First-principles data

amorphous SiOCN with 11% H (modelled as Si40O40N18C10H14), reaction Si-C + HCl → Si-Cl + H-C of one molecule with one Si-C bond, at one 1.88 Å bond picked as typical, with the attacked Si bonded to 2 O and 2 C, and the leaving C to 2 H and 2 Si at angles of 106°, 107° and 120° to the bond | PBE0-D3(BJ) on r2SCAN+rVV10 geometries (remark: not checked against measurements; the glass is a bond-switching model) | energy of the molecule beside the bond before it reacts (relative to the free gas and the empty glass): -0.47 eV